{"compound": "SiHMe3 adsorbed on bare β-Si3N4(0001)", "system": "coverage 0.67 per nm², intact", "method": "r2SCAN+rVV10", "remark": "the surface is metastable, as it has a lower form; at best metastable, as a reacted form is lower in r2SCAN+rVV10", "shortest adsorbate–surface H–Si distance [angstrom]": 1.60, "maximum adsorption-induced Si–H bond length change [angstrom]": 0.093, "maximum adsorption-induced Si–C bond length change [angstrom]": -0.026}